scandium niobium oxide (ScNbO4) [Cmmm] was studied in DFT (PBEsol), where its m_e* equals 0.82 m0.